Simulation summary

Within r2SCAN, Cd2 Hg3 Se1 Te4 (space group C2) is found to have a Cd₅SeTe₄–Hg₅SeTe₄ mixing energy (I4̄ endmembers as reference) of 1.618 meV per atom.